Q: What does HSE06 give for complex of one oxygen vacancy and 2 hydrogen atoms near the a-La₂O₃/a-SiO₂ interface (1.8 Å into the a-La₂O₃ from interface 1) (remark: one site in one model; a metastable level; includes a wider rearrangement of the stack; this method missed its lab check)?
A: The transition level above valence band of amorphous La2O3 (+2/+1) is 4.00 eV and the transition level above valence band of amorphous La2O3 (+1/0) is 2.68 eV.